Computed values

* monoclinic zirconium(IV) oxide, substitutional chlorine impurity at the oxygen site neighboring a substitutional strontium impurity at the zirconium site (ClO–SrZr), charge -2, spin 1/2, on the O site with 3 Zr at a mean 2.09 Å, about C1 symmetry, nucleus: Sr with 6 O at 2.28 to 2.52 Å and 1 Cl at 2.74 Å, part of the defect, 3.64 Å from the atom with the most spin: DD-PBE0 on HSE06 geometries CQ(⁸⁷Sr) 56.4 MHz, Voronoi spin population of the atom 0.001 electrons
* tetragonal strontium titanium trioxide [I4/mcm], substitutional aluminum impurity at the titanium site neighboring a vacancy on the oxygen sublattice (AlTi–VO), charge +2, spin 1/2, on the O site with 4 Sr and 2 Ti at a mean 2.49 Å, about C1 symmetry, nucleus: Sr with 11 O at 2.64 to 2.80 Å, 2.67 Å from the atom with the most spin: PBEsol on HSE06 geometries (remark: some of the distortion may be the host's own) CQ(⁸⁷Sr) -23.4 MHz, Voronoi spin population of the atom -0.003 electrons
* wurtzite aluminium nitride [P6₃mc], substitutional strontium impurity at the aluminum site (SrAl), charge +2, spin 3/2, about Cs symmetry, nucleus: Sr with 5 N at 2.26 to 2.93 Å, part of the defect, 2.3 Å from the atom with the most spin: PBEsol on HSE06 geometries (remark: the ground state is unsure; rough, as it's sensitive to the k-mesh) CQ(⁸⁷Sr) -3.22 MHz